DFT results

r2SCAN+SOC predicts that Ga3 Mn1 Sc4 in R$\bar{3}$m has a magnetic anisotropy constant K of -0.095 MJ/m³, a magnetic anisotropy energy (MAE) of -0.090 meV per magnetic atom and a total spin magnetisation (μ₀M_spin) of 0.23 T.
r2SCAN+rVV10 predicts that monoclinic LiNO2·H2O in No. 14 has a pressure derivative of the band gap of 18.2 meV/GPa, a calculated band gap volume deformation potential of -0.37 eV, a calculated volume deformation potential of the minimum direct band gap of -0.80 eV and a bulk modulus of 20.1 GPa.
r2SCAN+rVV10 predicts that Ca1 Ga1 La2 N1 in P4/mmm has a bulk resistivity times mean free path along the axis where the product is largest of 49.4 ×10⁻¹⁶ Ω m².
r2SCAN+U shifted to the HSE06 gap gives Li2 Ni2 O6 Pt1 in C2/m a calculated energy difference ΔE (absorption onset minus band gap) of 0.14 eV, an energy at which direct absorption first reaches 10 per micrometre of 2.88 eV, a direct-transition absorption coefficient α(589 nm) of 4.2 per μm and a limiting efficiency of a 0.5-micrometre-thick solar cell based on the direct absorption spectrum of 20.8 %.
r²SCAN gives Ga1 La3 Ru1 in Pnma an atomic volume of 28.3 A^3/atom.
r²SCAN gives TiMoZn6 in P4/mmm a real part ε$_{1}$ of the complex permittivity for 633 nm light of 4.9 and an imaginary relative permittivity (2nk) at 633 nm of 14.
r2SCAN+rVV10 gives K1 Mn1 Pu1 S3 in Cmcm an occupied Pu 5f band center relative to the valence band maximum of -0.74 eV, a S 3p orbital occupancy per atom of 4.8 and an occupied S 3p band center relative to the valence band maximum of -3.26 eV.
r²SCAN gives Ta5 V1 W4 in P4/mmm a partial DOS of Ta 5d states at E$_{F}$ per eV and Ta atom of 0.62, a partial DOS of V 3d states at E$_{F}$ per eV and V atom of 1.25 and a partial DOS of W 5d states at E$_{F}$ per eV and W atom of 0.74.
r2SCAN+U predicts that La2 Ni1 O6 Ti1 in P2$_{1}$/c has a valence-band separation E$_{v1}$ − E$_{v2}$ within the VBM spin channel of 0.00 eV.
r2SCAN+rVV10 predicts that the 99Ru Mössbauer effect in Ba3 O7 Ru2 in Cmmm has a Ru isomer shift δ (vs. Ru metal) of -0.35 mm/s, a Ru quadrupole coupling constant of 0.21 mm/s, a zz component of the Ru electric-field-gradient tensor in its principal axis system of 2.73 ×10²¹ V/m² and a ruthenium electric field gradient (EFG) asymmetry parameter of 0.19.
r²SCAN gives Ag2 Pd5 Y1 in I4/mmm a CIELAB lightness L* of 80, a color coordinate a* of -1, a colour coordinate b* of 5 and a C*$_{ab}$ of 5.
r2SCAN shifted to the HSE06 gap predicts that LiScSeS in R3m has a refractive index extrapolated to infinite wavelength of 2.53, an optical permittivity ε$_{opt}$ of 6.38, a refractive index n (λ = 589 nm) of 2.72, a long-wavelength birefringence of 0.169, a refractive-index anisotropy at 589 nm of 0.252 and an energy at which direct absorption first reaches 1 per micrometre of 3.16 eV.